Zn$_{6}$SeTe$_{5}$ [R3] by MACE-MPA-0+D3(BJ) (machine-learned potential) => elastic constant C44 16.59 GPa, Poisson's ratio (Hill average) 0.328, longitudinal speed of sound in a polycrystal 3.774 km/s, transverse speed of sound in a polycrystal 1.908 km/s, elastic Debye temperature 210.8 K
ordered Ga$_{0.75}$Al$_{0.25}$P$_{0.5}$Sb$_{0.5}$ [Cmm2], +3% [001] uniaxial strain by HSE => lowest optical phonon at the zone centre (negative if imaginary) 72.87 cm⁻¹